First-principles data

CoNi₂Ru in C2/m | SevenNet-l3i5 (machine-learned potential) | formation energy per atom 0.12 eV/atom
Cd₃S₂Se in Cm | MACE-MPA-0 (machine-learned potential) | formation energy per atom -0.64 eV/atom